According to DFT-r2SCAN, YMnAl2 (Cmcm, orthorhombic) has a real part of the dielectric function at 633 nm of -1.4 and an optical dielectric constant (imaginary part, 633 nm) of 23.
According to DFT-r2SCAN, Cu2MnSb (P4/mmm) has a real part of the dielectric function at 633 nm of 1.4 and an optical dielectric constant (imaginary part, 633 nm) of 23.
According to r²SCAN+rVV10, Ba3Ag2Bi4 (C2/m, monoclinic) has a real part of the dielectric function at 633 nm of 8.8 and an optical dielectric constant (imaginary part, 633 nm) of 13.
At the DFT-r2SCAN level, LaPt2CuZn (I-4m2, tetragonal) shows a real part of the dielectric function at 633 nm of -0.22 and an optical dielectric constant (imaginary part, 633 nm) of 14.
According to DFT-r2SCAN, Ca2AlGe (Amm2, orthorhombic) has a real part of the dielectric function at 633 nm of 2.7 and an optical dielectric constant (imaginary part, 633 nm) of 18.
According to DFT-r2SCAN, Ca2GaGe (P21/m, monoclinic) has a real part of the dielectric function at 633 nm of 9.4 and an optical dielectric constant (imaginary part, 633 nm) of 17.
At the DFT-r2SCAN level, TiCrRuGa (F-43m) shows a real part of the dielectric function at 633 nm of 16 and an optical dielectric constant (imaginary part, 633 nm) of 28.
At the r²SCAN+rVV10 level, AuBiSb2 (C2/m, monoclinic) shows a real part of the dielectric function at 633 nm of -35 and an optical dielectric constant (imaginary part, 633 nm) of 25.
At the DFT-r2SCAN level, Sr3Zn4Ga2 (C2/m, monoclinic) shows a real part of the dielectric function at 633 nm of -10 and an optical dielectric constant (imaginary part, 633 nm) of 8.2.
At the DFT-r2SCAN level, IrZn6 (Fm-3m) shows a real part of the dielectric function at 633 nm of 3.9 and an optical dielectric constant (imaginary part, 633 nm) of 11.
According to DFT-r2SCAN, MgTiNiZn (F-43m, cubic) has a real part of the dielectric function at 633 nm of 2.2 and an optical dielectric constant (imaginary part, 633 nm) of 18.
According to DFT-r2SCAN, CaIrZn3 (Cmcm, orthorhombic) has a real part of the dielectric function at 633 nm of -4.9 and an optical dielectric constant (imaginary part, 633 nm) of 13.
At the DFT-r2SCAN level, CeAsSe (Pnma, orthorhombic) shows a real part of the dielectric function at 633 nm of 16 and an optical dielectric constant (imaginary part, 633 nm) of 7.7.
According to DFT-r2SCAN, MgTi5N6 (C2/m, monoclinic) has a real part of the dielectric function at 633 nm of -4.6 and an optical dielectric constant (imaginary part, 633 nm) of 2.6.
At the DFT-r2SCAN level, V2Rh9Al (P4/mmm) shows a real part of the dielectric function at 633 nm of -17 and an optical dielectric constant (imaginary part, 633 nm) of 61.
At the DFT-r2SCAN level, HfPd8Sb2 (Immm, orthorhombic) shows a real part of the dielectric function at 633 nm of -1.1 and an optical dielectric constant (imaginary part, 633 nm) of 22.